DFT results

Calculations on the initial uptake of (cyclopentadienyl)tris(dimethylamido)hafnium after the inhibitor butylphosphonic acid (100 Pa; a layer with a one-molecule gap in each cell wherever it stays) on bare Ru(0001) vs. a-HfO2 (6.7 OH/nm²) (p_precursor = 10 Pa) with transition-state theory on optB88-vdW//r²SCAN+rVV10 (no better than guessing on published processes) (remark: r2SCAN+rVV10 missed its lab check on sticking probabilities; first steps on ideal surfaces, not a film's selectivity; one patch of a glass that a learned potential made; this approach missed its lab check on selectivity; uptake on HfO2 is rough; uptake on Ru(0001) is rough) yield a log10 of the Ru(0001)/HfO2 uptake rate ratio at 150 °C of -25.7 and a log10 of the Ru(0001)/HfO2 uptake rate ratio at 250 °C of -22.7.